{"formula": "Sc2Y2Ge2O", "sg": "I4/mmm, No. 139", "xc": "DFT (r2SCAN)", "ρλ figure of merit along the worst transport axis [×10⁻¹⁶ Ω m²]": 39.0, "degree of spin polarization of the current [%]": 41}
{"formula": "Ru2Mg2Ge", "sg": "P4/mbm, No. 127", "xc": "DFT (r2SCAN)", "volume-specific absorption cross-section σ_abs/V of a small sphere in H₂O (400–700 nm) [μm²/μm³]": 18, "volume-specific absorption cross-section σ_abs/V of a small sphere in H₂O (700–1350 nm) [μm²/μm³]": 4.0}
{"formula": "ZnHf2Si", "sg": "P2_1/m, No. 11", "xc": "DFT (r2SCAN)", "elastic stiffness C44 [GPa]": 142, "elastic stiffness C55 [GPa]": 84.5, "elastic stiffness C66 [GPa]": 89.2, "elastic stiffness C15 [GPa]": -17.4, "elastic stiffness C25 [GPa]": 16.0, "elastic stiffness C35 [GPa]": -18.2}
{"formula": "RuAsSe", "sg": "P2_1, No. 4", "xc": "DFT (r2SCAN)", "VB1–VB2 splitting [eV]": 0.21}